* B in Pt at 700 K: DFT (r2SCAN) segregation energy at the most favorable site -1.16 eV, misfit volume ΔV 9.26 Å³